Simulation summary

[DFT-r2SCAN] PdV2O6 in C2/c, at 600 K: frequency ω at which the normalized cumulative κL reaches 50% = 71 cm^-1, frequency ω at which the normalized cumulative κL reaches 90% = 691 cm^-1
[DFT-r2SCAN] Sr3V2O3S4 in P63, #173, T = 300 K: a-axis lattice thermal conductivity = 1.1 W m-1 K-1, lattice thermal conductivity along [010] = 1.1 W m-1 K-1, κL along c = 1.9 W m-1 K-1
[DFT-r2SCAN] Ba2SrRhO6 in C2/m, #12: average second-order on-site IFC of Ba atoms = 73 N/m, average second-order on-site IFC of Sr atoms = 167 N/m, average second-order on-site IFC of Rh atoms = 592 N/m, average second-order on-site IFC of O atoms = 152 N/m
[r2SCAN+U] NiCoP2O7 in C2: rms atomic displacement of nickel per Cartesian direction at 0 K = 0.042 angstrom, rms atomic displacement of cobalt per Cartesian direction at 0 K = 0.046 angstrom, rms atomic displacement of phosphorus per Cartesian direction at 0 K = 0.039 angstrom, rms atomic displacement of oxygen per Cartesian direction at 0 K = 0.060 angstrom
[HSE06+SOC] KMo3Se3 in P63/m, #176, hole carriers: S at carrier concentration 1e+18 cm⁻³ and T = 600 K = -3 μV K⁻¹, S at carrier concentration 1e+19 cm⁻³ and T = 600 K = -1 μV K⁻¹, S at carrier concentration 1e+20 cm⁻³ and T = 600 K = 3 μV K⁻¹
[HSE06+SOC] Ag3MoO3F3 in R3, holes: S at carrier concentration 1e+18 cm⁻³ and T = 900 K = 806 μV K⁻¹, S at carrier concentration 1e+19 cm⁻³ and T = 900 K = 607 μV K⁻¹, S at carrier concentration 1e+20 cm⁻³ and T = 900 K = 409 μV K⁻¹, S at carrier concentration 1e+21 cm⁻³ and T = 900 K = 211 μV K⁻¹
[DFT-r2SCAN] CaNi2Ge2 in I4/mmm, #139: ħω_ph at 50% of cumulative ρ(77 K) = 10 meV
[DFT-r2SCAN] rutile MgF2 in P42/mnm: vibrational free energy F_vib at T = 50 K = 61 meV/atom, vibrational free energy F_vib at T = 100 K = 60 meV/atom, vibrational free energy F_vib at T = 200 K = 52 meV/atom, vibrational free energy F_vib at T = 298 K = 37 meV/atom, vibrational free energy F_vib at T = 600 K = -48 meV/atom, vibrational free energy F_vib at T = 1000 K = -217 meV/atom
[DFT-r2SCAN] YAg2Si2 in I4/mmm, #139: Drude plasma frequency in the a direction = 4.5 eV, plasma frequency ωp along c = 4.2 eV
[r2SCAN+rVV10] orthorhombic CuGeO3 in Pmma: rms displacement of Cu along the a axis at 298 K = 0.111 angstrom, square root of the b-axis mean-square displacement of Cu at 298 K = 0.067 angstrom, rms displacement of Cu along c at 298 K = 0.097 angstrom, rms displacement of Ge along the a axis at 298 K = 0.096 angstrom, square root of the b-axis mean-square displacement of Ge at 298 K = 0.059 angstrom, rms displacement of Ge along c at 298 K = 0.075 angstrom
[r2SCAN+U] ZnCoF6 in R-3, #148: average second-order on-site IFC of Zn atoms = 157 N/m, average second-order on-site IFC of Co atoms = 685 N/m, average second-order on-site IFC of F atoms = 151 N/m
[r2SCAN+rVV10] CaHI in P4/nmm, #129: vibrational free energy F_vib at T = 50 K = 70 meV/atom, vibrational free energy F_vib at T = 100 K = 66 meV/atom, vibrational free energy F_vib at T = 200 K = 49 meV/atom, vibrational free energy F_vib at T = 298 K = 23 meV/atom, vibrational free energy F_vib at T = 600 K = -90 meV/atom, vibrational free energy F_vib at T = 1000 K = -292 meV/atom